a BaTeO4(001) slab [P2_1/c] (6.8 Å film) was studied in DFT (PBEsol), where its ionization potential equals 5.42 eV. a RhCo5Ni(11-20) slab [R3m] (6.3 Å film) was studied in DFT (PBEsol), where its electronic DOS in a window of about ±0.2 eV centered on the Fermi energy equals 1.244 states/eV per atom, its spin polarization ratio near the Fermi energy equals -57.35 % and its largest local spin magnetic moment μ_spin equals 1.968 μB. Within DFT-LDA, Zr4CuAu3AlGa3 [R3m] (remark: doubtful: it includes the strain energy of another functional's geometry) is found to have a ΔH_mix relative to Zr4Au4AlGa3 (P-43m) and Zr4Cu4AlGa3 (P-43m) of 11.09 meV/atom. Within r2SCAN meta-GGA, RuIr8 [I4/mmm] is found to have an atomic volume of 14.1 Å^3/atom.